Simulation summary

With DFT-PBE, we obtain for S substituting for P (site 1 of 3) in Ga3Al3P5As [Pmm2] (1 in 10) a calculated widest band gap in the vicinity of the Fermi level of 1.052 eV and a calculated HOMO-LUMO gap of 0.000 eV.
With DFT-HSE06, we obtain for a neutral H interstitial in Zn2TiO4 [P4322] (28-atom cell) a calculated widest band gap in the vicinity of the Fermi level of 2.770 eV, a calculated HOMO-LUMO gap of 1.355 eV, a total spin moment per cell of 1 μB and a largest single-site spin moment (m_max) of 0.371 μB. Experimentally, undoped Zn2TiO4 (cubic inverse spinel, Fd-3m) has an optical gap of 3.44 eV (direct Tauc plot, phase assigned within multiphase powder, diffuse reflectance Tauc plot).